Formula & Symmetry & Theory & Elastic shear modulus [GPa] & Modulus of elasticity [GPa] & Poisson ratio & Crystal density [g/cc] & B [GPa] & Universal anisotropy index A^U \\
\hline
Au$_2$ScO$_4$ & C2/c & r2SCAN & 49.2 & 134 & 0.36 & 10.1 & 163 & 1.2 \\